At the HISS level, cubic HfFe$_2$ (Fd$\bar{3}$m, cubic) shows a density of states within about 0.2 eV of the Fermi level of 0.260 states/eV per atom, a spin polarisation near the Fermi level of 36.86 % and a largest spin moment on one atom of 2.869 μB.
According to WC, tetragonal YFeIn$_5$ (P4/mmm, tetragonal) (remark: not the ground state) has a density of states within about 0.2 eV of the Fermi level of 0.739 states/eV per atom, a spin polarisation near the Fermi level of -46.31 % and a largest spin moment on one atom of 1.606 μB.
According to r²SCAN, V5MnCo4 (P4/mmm) (remark: doubtful) has a density of states within about 0.2 eV of the Fermi level of 0.563 states/eV per atom, a spin polarisation near the Fermi level of 65.70 % and a largest spin moment on one atom of 1.523 μB.
At the revTPSS level, tetragonal Hf$_4$RuAg$_3$ (P4/mmm, tetragonal) shows a density of states within about 0.2 eV of the Fermi level of 0.897 states/eV per atom.
According to LDA, Ir3Si4 (C2/m) has a density of states within about 0.2 eV of the Fermi level of 0.379 states/eV per atom.
At the TM level, tetragonal PtInSi (P4/nmm, tetragonal) (uniaxial strain ∥ [110]: +1.5%) shows a density of states within about 0.2 eV of the Fermi level of 0.322 states/eV per atom.
At the GGA-PBEsol level, L10 TiIr (-2.4% [001] uniaxial strain, lateral dimensions fixed) shows a density of states within about 0.2 eV of the Fermi level of 0.960 states/eV per atom, a mean Fermi velocity of 4.336 10⁵ m/s and a uniaxial stress, positive in tension of -9.128 GPa.
According to vdW-DF-cx, tetragonal V$_3$B$_2$ (P4/mbm, tetragonal) (biaxially strained by -1.6% in the (001) plane) has a density of states within about 0.2 eV of the Fermi level of 0.339 states/eV per atom.
At the MS1 level, Mg4LaGe3 (P4/mmm) shows a density of states within about 0.2 eV of the Fermi level of 0.315 states/eV per atom.
At the SOGGA level, trigonal Zn$_3$PrBi$_2$ (P$\bar{3}$m1, trigonal) (biaxially strained by +2.4% in the (0001) plane) shows a density of states within about 0.2 eV of the Fermi level of 1.569 states/eV per atom, a spin polarisation near the Fermi level of 79.46 % and a largest spin moment on one atom of 2.115 μB.
At the r²SCAN level, NiAs-type niobium(II) sulfide (P6$_3$/mmc, hexagonal) shows a density of states within about 0.2 eV of the Fermi level of 0.660 states/eV per atom, a mean Fermi velocity of 5.534 10⁵ m/s, a shear modulus (Hill average) of 105.3 GPa, a Young's modulus (Hill average) of 266.1 GPa, an elastic constant C11 of 264.2 GPa and an elastic constant C12 of 132.8 GPa.
At the HSE level, trigonal ordered CdAuAs$_{0.5}$Sb$_{0.5}$ (P3m1, trigonal) shows a density of states within about 0.2 eV of the Fermi level of 0.235 states/eV per atom.
According to vdW-DF3-opt2, rhombohedral Nb$_5$CN$_4$ (R$\bar{3}$m, rhombohedral) (at 20 GPa) has a density of states within about 0.2 eV of the Fermi level of 0.416 states/eV per atom.
At the LDA level, rhombohedral TaV$_2$C$_2$ (R$\bar{3}$m, rhombohedral) shows a density of states within about 0.2 eV of the Fermi level of 0.544 states/eV per atom.
At the r²SCAN level, La4Zn2In (R-3m) shows a density of states within about 0.2 eV of the Fermi level of 1.024 states/eV per atom, a shear modulus (Hill average) of 9.53 GPa, a Young's modulus (Hill average) of 26.37 GPa, an elastic constant C11 of 57.16 GPa, an elastic constant C12 of 40.48 GPa and an elastic constant C13 of 16.07 GPa.
According to GGA-PBEsol, orthorhombic IrRu$_5$ (Cmmm, orthorhombic) (at 6 GPa) has a density of states within about 0.2 eV of the Fermi level of 0.947 states/eV per atom.
According to r²SCAN, Co2Pt3Ni2 (I4mm) (+1.2% uniaxial strain along [110]) (remark: doubtful: the cells may be in different spin or electronic states, so their differences needn't come from the stated change) has a density of states within about 0.2 eV of the Fermi level of 0.944 states/eV per atom, a spin polarisation near the Fermi level of -64.43 %, a largest spin moment on one atom of 2.196 μB, an energy relative to the unstrained cell of 2.133 meV/atom and a uniaxial stress, positive in tension of 1.386 GPa.
At the SCAN+rVV10 level, orthorhombic MnCoNi$_4$ (Pmmm, orthorhombic) shows a density of states within about 0.2 eV of the Fermi level of 0.744 states/eV per atom, a spin polarisation near the Fermi level of -55.71 % and a largest spin moment on one atom of 3.443 μB.
At the PBEsol+SOC level, B2 ruthenium monoaluminide (Pm$\bar{3}$m, cubic) (+1.6% biaxial strain in (110), no Poisson relaxation) shows a density of states within about 0.2 eV of the Fermi level of 0.809 states/eV per atom and a mean Fermi velocity of 5.382 10⁵ m/s.
According to vdW-DF, tetragonal ZrPt$_6$Ag (P4/mmm, tetragonal) (biaxially strained by -1.2% in the (001) plane) has a density of states within about 0.2 eV of the Fermi level of 0.829 states/eV per atom.
According to r2SCAN+rVV10, tetragonal BaHgSb$_2$ (P4/nmm, tetragonal) (remark: doubtful) has a density of states within about 0.2 eV of the Fermi level of 0.179 states/eV per atom.
At the HSE level, tetragonal tin monocarbide (P$\bar{4}$m2, tetragonal) shows a density of states within about 0.2 eV of the Fermi level of 0.245 states/eV per atom.
According to WC, tetragonal Co$_5$Pt$_4$ (I4/mmm, tetragonal) has a density of states within about 0.2 eV of the Fermi level of 1.073 states/eV per atom, a spin polarisation near the Fermi level of -54.16 % and a largest spin moment on one atom of 1.876 μB.
At the HSE level, Ba2PtCu (R3m) shows a density of states within about 0.2 eV of the Fermi level of 0.729 states/eV per atom and a mean Fermi velocity of 3.955 10⁵ m/s.